Compound & Space group & Case & Functional & Ionization energy [eV] \\
\hline
Sr2HfTiO6 & I4/m & (100) surface, 8.4 Å film & PBEsol & 6.16 \\